DFT results

methylated a-SiO2 (SiOCH model) with 2.8 Si-CH3 and 1.4 OH per nm², reaction C3H9Si* + H2 → C3H10Si + H* at a full inhibitor layer of (dimethylamino)trimethylsilane (bound by SiMe3(NMe2) + H* → SiC3H9* + C2H7N; 0.7 per nm²), lateral cell area: 1.45 nm²; r2SCAN+rVV10 (remark: one patch of a glass that a learned potential made; the slab may have a lower form); Si-H distance at the transition state (a bond that the reaction forms): 1.74 Å; H-O distance at the transition state (a bond that the reaction forms): 1.30 Å; H-H distance at the transition state (a bond that the reaction breaks): 0.92 Å; Si-O distance at the transition state (a bond that the reaction breaks): 2.08 Å; lower bound on the transition state's imaginary frequency: 937 cm-1; zero-point correction to the transition-state energy (relative to the separated reactants): 0.11 eV